Task: estimate the PBEsol result for PbGe4 (I-4m2, No. 119) (+2.4% biaxial strain in the (001) plane).
Answer: volume 26.8 Å³ per atom

Q: What does GFN1-xTB (tight binding) give for Sn2GeSi (P-4m2, No. 115) (at 3 GPa)?
A: The lowest optical phonon at the zone centre (negative if imaginary) is -34.58 cm⁻¹.